DFT results

amorphous InGaZnO4, O atom (neighbours Ga at 1.93 Å (which has 5 O), Zn at 1.94 Å (4 O), Zn at 2.13 Å (5 O), In at 2.16 Å (6 O)), defect-free, quenched sample 6, 1 eV broadening, energy scale calibrated to ZnO's measured peak | LAK with a full core hole on r2SCAN geometries (remark: not checked against measurements; a learned potential made the glass) | O K-edge σ_abs at peak 1 of 3: 1.07 Mb | maximum cross-section σ_max of O K-edge absorption peak 2 of 3: 0.68 Mb | σ_abs at the 3rd of 3 O K-edge peaks: 0.56 Mb